{"compound": "wurtzite gallium mononitride", "system": "La-on-Ga substitution (LaGa), q = +1, 1 unpaired spin", "method": "PBEsol (partly with r2SCAN force constants) + T-matrix", "remark": "not checked against measurements; the defect's scattering is probably a little low; a charged defect's resonance can depend on the cell's size; leaves out scattering by the defect's spin or reorientation; rough, as its electronic state depends on the k-points; sensitive to a small gap between the defect's levels", "minimum resonant phonon-scattering frequency, sharp or broad, from the phase shifts δ(ω) [THz]": 1.7}
{"compound": "monoclinic gallium sesquioxide", "system": "Ni interstitial defect (Ni(i)), +2 charge state with 2 unpaired e⁻", "method": "PBEsol (partly with r2SCAN force constants) + T-matrix", "remark": "not checked against measurements; the defect's scattering is probably a little low; a charged defect's resonance can depend on the cell's size; leaves out scattering by the defect's spin or reorientation", "minimum resonant phonon-scattering frequency, sharp or broad, from the phase shifts δ(ω) [THz]": 2.5}
{"compound": "bixbyite diindium trioxide", "system": "B-on-In substitution (BIn), In site of C2 symmetry, charge state +3, 1 unpaired electrons, B displaced off the site", "method": "PBEsol (partly with r2SCAN force constants) + T-matrix", "remark": "not checked against measurements; the defect's scattering is probably a little low; a charged defect's resonance can depend on the cell's size; leaves out scattering by the defect's spin or reorientation; rough, as an atom is too loosely held to be harmonic", "minimum resonant phonon-scattering frequency, sharp or broad, from the phase shifts δ(ω) [THz]": 1.8}
{"compound": "zinc-blende GeSi", "space_group": "F-43m", "system": "Pb on Ge's site, ordered model, neutral", "method": "PBEsol (partly with r2SCAN force constants) + T-matrix", "remark": "not checked against measurements; the real, disordered material conducts heat much less well", "minimum resonant phonon-scattering frequency, sharp or broad, from the phase shifts δ(ω) [THz]": 1.7}